DFT results

PET-MAD-S 1.6+D3(BJ) (machine-learned potential) gives InAl$_3$Se$_4$ (space group P6$_3$mc) a wavenumber of the lowest-lying optical phonon at the Brillouin zone centre (negative if imaginary) of 12.20 cm⁻¹. DFT (PBEsol) gives InS (space group Pnnm) a mean electronic dielectric constant ε$_∞$ of 10.55 and a directionally averaged long-wavelength refractive index of 3.248. HSE12 predicts that W$_2$AgRh (space group Pmm2) has a volume of 15.1 Å³ per atom. DFT (r2SCAN) gives Cs2Hg2Br2I3Cl (space group Pm) a formation energy of -1.21 eV/atom. DFT (PBEsol) gives AlPO$_4$ (space group Cmmm) (remark: without LO-TO splitting) a maximum zone-center phonon frequency (no LO-TO splitting) of 906 cm⁻¹. SevenNet-l3i5 (machine-learned potential) predicts that InGa$_2$N$_2$As (space group P3m1) has a formation energy of -0.07 eV/atom. vdW-DF-C09 predicts that HfSnS$_4$ (space group P3m1) (biaxial ε$_∥$ = -1.5%, (0001) plane) has a calculated minimum direct band gap of 1.536 eV. DFT (r2SCAN) gives In$_3$GaTeS$_3$ (space group Pm) (biaxial ε$_∥$ = +1.5%, (001) plane) a volume of 26.8 Å³ per atom. DFT (r2SCAN) predicts that ZnHg$_3$S$_3$Te (space group Pmn2$_1$) has a volumetric mass density of 7.016 g/cm³, an average nearest-neighbor distance of 2.465 Å, a cell parameter a of 8.328 Å, a unit cell dimension b of 7.359 Å, a unit-cell parameter c of 6.881 Å and an average distance from the Zn site to its 4 nearest neighbors of 2.421 Å. r2SCAN+rVV10 gives RhNiAl$_2$ (space group Fm$\bar{3}$m) a D(E) averaged from about 0.2 eV below to about 0.2 eV above E$_F$ of 0.592 states/eV per atom and a mean carrier speed at the Fermi energy of 4.999 10⁵ m/s. MACE-MPA-0 (machine-learned potential) gives CuInNO (space group Pmc2$_1$) a volume of 13.9 Å³ per atom. r2SCAN+D3(BJ) predicts that AlAsSiSe (space group P3m1) has a formation energy of -0.46 eV/atom. hybrid DFT (HSE06) gives AgBSe$_2$ (space group Cc) (remark: without LO-TO splitting) a maximum zone-center phonon frequency (no LO-TO splitting) of 818 cm⁻¹. PET-OMAD-S (machine-learned potential) predicts that Sr3Se2Te (space group P-3m1) has an incompressibility of 41 GPa. DFT (PBEsol) gives LiNb$_3$O$_8$ (space group Cm) (under 2 GPa pressure) (remark: without LO-TO splitting) a maximum zone-center phonon frequency (no LO-TO splitting) of 957 cm⁻¹. hybrid DFT (HSE06) gives Hf$_3$MoGa$_2$ (space group P2/m) a calculated energy gap of 0.00 eV. DFT (PBEsol) gives PbCdSe$_2$ (space group P$\bar{4}$m2) a volume of 32.9 Å³ per atom. HSEsol predicts that RhNi$_2$Sn (space group P4/mmm) has a wavenumber of the lowest-lying optical phonon at the Brillouin zone centre (negative if imaginary) of 136.6 cm⁻¹. SCAN gives Hf2TaAl (space group P4/mmm) a volume of 18.7 Å³ per atom. DFT (r2SCAN) predicts that AlNbO4 (space group P2/c) has a calculated energy gap of 3.70 eV. hybrid DFT (HSE06) predicts that Zr2TaSe4Te2 (space group C2/m) has a formation energy of -1.14 eV/atom. DFT (r2SCAN) predicts that InGaAsSb (space group Cc) has a formation energy of -0.31 eV/atom. DFT (PBEsol) gives Li2O (space group Pnma) a formation energy of -1.81 eV/atom. When Li2O (Fm-3m) is measured, the formation enthalpy is -142.3 kcal/mol (298 K). DFT (r2SCAN) predicts that AgMnAlTe$_3$ (space group P1) (remark: doubtful) has an electron effective mass m* of 0.28 m_0. optB88-vdW gives tetragonal YSi$_2$ (biaxial ε$_∥$ = +1.5%, (110) plane) a D(E) averaged from about 0.2 eV below to about 0.2 eV above E$_F$ of 0.356 states/eV per atom, an elastic strain energy of 4.552 meV atom⁻¹ and an average in-plane stress (tensile positive) of 2.441 GPa. hybrid DFT (HSE06) predicts that RhCu3 (space group P-6m2) (remark: without LO-TO splitting) has a maximum zone-center phonon frequency (no LO-TO splitting) of 244 cm⁻¹. DFT (r2SCAN) gives SnP (space group I4mm) (remark: without LO-TO splitting) a maximum zone-center phonon frequency (no LO-TO splitting) of 251 cm⁻¹. DFT (PBEsol) gives zincblende BP (space group F$\bar{4}$3m) a κ$_l$,avg (300 K) of 502.2 W/mK and an average κ$_L$ at room temperature (isotopically pure) of 561.6 W/mK. In experiments on BP (F-43m), the thermal conductivity is 4.6 W/(cm K), or 460 W/(m K) (zincblende). SCAN predicts that CaMg$_2$Au$_2$ (space group I4/mmm) has a volume of 21.6 Å³ per atom. r2SCAN+rVV10 gives α-ThSi2-type LaSi2 (space group I41/amd) a volume of 21.7 Å³ per atom. PBE0 predicts that HgBe$_3$S$_2$Se$_2$ (space group Pmm2) has a calculated minimum direct band gap of 3.153 eV. HISS gives TaVSn$_2$ (space group I4mm) (under 1 GPa pressure) a D(E) averaged from about 0.2 eV below to about 0.2 eV above E$_F$ of 0.395 states/eV per atom and a mean carrier speed at the Fermi energy of 3.161 10⁵ m/s.